First-principles data

monoclinic Al₃As₂In₃P₄ (Cm, no. 8) by PBE+D3(BJ) (remark: doubtful: it includes the strain energy of another functional's geometry) => formation energy -0.34 eV per atom